Computed values

TlCuFe2Se2S2 (space group I-4m2); r²SCAN; volume 22 Å³ per atom
SnGeO (space group Ama2); r²SCAN+rVV10; volume 19 Å³ per atom
LaCu2Sb2 (space group P4/nmm, tetragonal), ISPIN = 1; r²SCAN+rVV10; volume 22 Å³ per atom
KP3I4 (space group P-1, triclinic); r²SCAN; volume 38 Å³ per atom
Ge2S3F2 (space group C2221); r²SCAN+rVV10; volume 20 Å³ per atom
Zn2SnO4(CO2) (space group R-3m, rhombohedral); r²SCAN+rVV10; volume 13 Å³ per atom
LiSc2Cr3O6(CO3)2 (space group P-1); r²SCAN; volume 10 Å³ per atom
ZrMo3B2C2 (space group Amm2, orthorhombic); r²SCAN; volume 11 Å³ per atom